gaseous HfCp2Br2⁺, doublet, cation of: dibromobis(cyclopentadienyl)hafnium | ωB97X-D3(BJ) | Cp-Hf-Cp angle 120 degrees